Simulation summary

When a (11-20)-oriented surface of ZrAgAl in No. 194 (slab thickness = 6.8 Å) is calculated with rev-vdW-DF2, the work function Φ is 4.64 eV.